First-principles data

4Hb-tantalum diselenide, Pd replacing Ta (site 2 of 2), 1 out of 12 / rVV10 / substitution energy 2.2 eV
Ba2WInO6 [Fm-3m], Ca substituting for Ba, 1 in 8 / PET-MAD-S 1.6 (machine-learned potential) / substitution energy 1.0 eV
Mg3 S5 Se3 Zn5 [Pm], In replacing Zn (site 4 of 5), 1 out of 10 / MS-PBEl (remark: doubtful: it includes the strain energy of another functional's geometry) / substitution energy 1.7 eV
rock-salt indium arsenide [Fm-3m], W replacing In, 1 out of 16 / HSE (remark: doubtful: it includes the strain energy of another functional's geometry) / substitution energy 1.0 eV